Computed values

| Crystal | Space group | Theory | Result |
|---|---|---|---|
| K4AmO4 | C2/m | r2SCAN | distance between the nearest americium and oxygen atoms 2.18 Å; distance between the nearest potassium and oxygen atoms 2.56 Å |
| Zr2TaAl | P4/mmm | r2SCAN | distance between the nearest zirconium and tantalum atoms 2.96 Å; distance between the nearest zirconium and aluminum atoms 2.97 Å |
| Cs2Na2P2Se6 | C2/m | r2SCAN+rVV10 | Bader partial charge averaged over Cs sites 0.79 e; Bader partial charge averaged over Na sites 0.84 e; Bader partial charge averaged over P sites 0.42 e; Bader partial charge averaged over Se sites -0.69 e |
| ZrTaSe4 | P2/m | r2SCAN+rVV10 | unscreened free-carrier plasma energy ħω_p 3.40 eV; lowest of the three principal unscreened plasma energies 1.12 eV; ħω of the lowest plasmon 19.86 eV; αs (opaque sample) 61 %; luminous transmittance of a 10 nm thick film 48 %; hyperbolic bandwidth 0.50 eV |
| ZrTiCSb | P-6m2 | r2SCAN | main component Vzz of the EFG tensor at Zr 3.47 ×10²¹ V/m²; ηQ(Zr) 0.00; magnitude of e²qQ/h at the Zr site 14.8 MHz; highest pure quadrupole resonance frequency of zirconium 4.43 MHz; main component Vzz of the EFG tensor at Ti 1.08 ×10²¹ V/m²; ηQ(Ti) 0.00 |
| SrAu4Ga2Al | R-3m | r2SCAN | absorptive part of the interband relative permittivity at 3 eV 11; absorptive part of the interband relative permittivity at 5 eV 3.5 |
| MgPd5Si2 | Immm | r2SCAN | average Bader volume of Mg 7.0 Å^3; average Bader volume of Pd 19.4 Å^3; average Bader volume of Si 10.9 Å^3 |
| NbVSi4 | P2 | r2SCAN | Fermi-level DOS projected onto Nb 4d orbitals (per eV per Nb atom) 0.76; Fermi-level DOS projected onto V 3d orbitals (per eV per V atom) 1.28; Fermi-level DOS projected onto Si 3p orbitals (per eV per Si atom) 0.10 |
| Rb4AgAuSb2 | C2/m | r2SCAN+rVV10 | rubidium 4p occupation number per atom 6.0; occupied Rb 4p band center relative to the valence band maximum -12.00 eV; silver 4d occupation number per atom 9.9; occupied Ag 4d band center relative to the valence band maximum -3.97 eV; gold 5d occupation number per atom 9.8; occupied Au 5d band center relative to the valence band maximum -3.48 eV |
| Au3Cd | I4/mmm | r2SCAN | gold 5d occupation number per atom 9.8; normalized first moment of the occupied Au 5d projected density of states about EF -4.56 eV; cadmium 4d occupation number per atom 10; normalized first moment of the occupied Cd 4d projected density of states about EF -9.43 eV |
| Sc5Si2S2 | Cmce | r2SCAN | ħω_p 2.14 eV; Fermi-surface rms average of vF 2.20 ×10⁵ m/s; bulk resistivity × electron mean free path 25.3 ×10⁻¹⁶ Ω m²; lowest Drude plasma frequency 1.98 eV; largest principal value of ωp 2.42 eV; product of resistivity and electron mean free path along the most favourable axis 20.3 ×10⁻¹⁶ Ω m² |
| La3Rh8Pt | R-3m | r2SCAN | first-neighbor distance r(Rh–Rh) 2.62 Å; distance between the nearest rhodium and platinum atoms 2.76 Å; distance between the nearest lanthanum and rhodium atoms 3.06 Å |
| Sr2EuCu2GaO7 | Ima2 | r2SCAN+U | Bader partial charge averaged over Sr sites 1.61 e; Bader partial charge averaged over Eu sites 2.04 e; Bader partial charge averaged over Cu sites 1.11 e; Bader partial charge averaged over Ga sites 1.85 e; Bader partial charge averaged over O sites -1.33 e |
| Cd4ZnO5 | R3m | r2SCAN | conduction-band density-of-states effective mass 0.059 m_e; effective density of states at the conduction band edge at room temperature 3.6e+17 cm⁻³; gap to the next-higher conduction band 1.57 eV; hole effective mass mh* 2.4 m_e; mdh* 3.7 m_e; effective valence band density of states (300 K) 1.8e+20 cm⁻³ |
| Hf4Al2CN | P-3m1 | r2SCAN | distance between the nearest hafnium and carbon atoms 2.25 Å; distance between the nearest hafnium and nitrogen atoms 2.25 Å; distance between the nearest hafnium and aluminum atoms 2.94 Å |
| RbSmSe2 | R-3m | r2SCAN+rVV10 | conduction-band density-of-states effective mass 1.3 m_e; effective density of states at the conduction band edge at room temperature 3.8e+19 cm⁻³; gap to the next-higher conduction band 2.33 eV; hole effective mass mh* 0.72 m_e; mdh* 1.4 m_e; effective valence band density of states (300 K) 4.3e+19 cm⁻³ |
| CsCoNpS3 | Cmcm | r2SCAN+rVV10 | E(VB) − E(VB−1) in the spin channel of the valence-band maximum 0.21 eV |
| Zr2RhCu | P21/m | r2SCAN | main component Vzz of the EFG tensor at Rh 9.54 ×10²¹ V/m²; ηQ(Rh) 0.57; main component Vzz of the EFG tensor at Cu 3.55 ×10²¹ V/m²; ηQ(Cu) 0.53; magnitude of e²qQ/h at the Cu site 18.9 MHz; highest pure quadrupole resonance frequency of copper 9.88 MHz |
| Pd3Al2 | I4/mmm | r2SCAN | average Bader volume of Pd 19.8 Å^3; average Bader volume of Al 6.0 Å^3 |
| NbPt6Al | P4/mmm | r2SCAN | Fermi-level DOS projected onto Nb 4d orbitals (per eV per Nb atom) 0.21; Fermi-level DOS projected onto Pt 5d orbitals (per eV per Pt atom) 0.22; Fermi-level DOS projected onto Al 3p orbitals (per eV per Al atom) 0.11 |
| potassium metagallate | Pbca | r2SCAN + spin-orbit coupling | spin-splitting energy ΔE (VB) 0.00 meV; linear-in-k valence-band spin-splitting parameter 0.00 eV Å; conduction-band spin splitting Δc 0.00 meV; CB spin-splitting coefficient α 0.00 eV Å |
| Na2PuF8 | I4/mmm | r2SCAN | electron eff. mass (ab plane) 24 m_e |
| CaAg4Al6 | P-6m2 | r2SCAN | silver 4d occupation number per atom 9.7; normalized first moment of the occupied Ag 4d projected density of states about EF -6.18 eV; aluminum 3p occupation number per atom 2.4; normalized first moment of the occupied Al 3p projected density of states about EF -3.73 eV |
| Ti5Rh4Ir | P4/mmm | r2SCAN | net spin magnetisation including spin-orbit coupling 0.91 μB per formula unit |
| ordered Mg0.5Cd0.5Te | P3m1 | r2SCAN+rVV10 | band-gap shift per unit pressure 83.7 meV/GPa; calculated volume deformation potential of the band gap aV -3.37 eV; calculated direct band gap deformation potential ∂Eg,dir/∂ln V -3.37 eV; bulk modulus of elasticity 40.3 GPa |
| C16H20CoN14S2 | P-1 | r2SCAN+rVV10 | saturation magnetic polarisation Js 0.065 T |
| Hf8Rh3Ag | P4/mmm | r2SCAN | interstitial electron count per f.u. 0.47 |
| SrRuGa | P4/nmm | r2SCAN | distance between the nearest ruthenium and gallium atoms 2.50 Å; distance between the nearest strontium and gallium atoms 3.11 Å |
| C7H4O2ClF | P-1 | r2SCAN+rVV10 shifted to the HSE06 gap | principal refractive index at 589 nm (28° from a) 1.51; refractive index (589 nm, 38° from c) 1.95; RI at 589 nm (vibration direction 14° from b) 2.06 |
| LiTl2US4 | P2/m | r2SCAN | formation energy from the elements -1.18 eV/atom |
| CrB-type scandium monosilicide | - | r2SCAN | absorption cross section per particle volume (C_abs/V) for a small sphere immersed in water, 400 to 700 nm 13 μm²/μm³; absorption cross section per particle volume (C_abs/V) for a small sphere immersed in water, 700 to 1350 nm 7.7 μm²/μm³ |
| TiZn3 | P63/mmc | r2SCAN | optical dielectric constant (real part, 633 nm) 1.4; Im(ε) at 633 nm 15 |